We ran DFT (r2SCAN) on diffusion of the Si$_{Al}$-v$_{Al}$ complex in 2H-AlN (path: the lowest for long-range travel within one plane, charge -2) (remark: not checked against measurements) and found that its E$_{m}$ is 3.36 eV.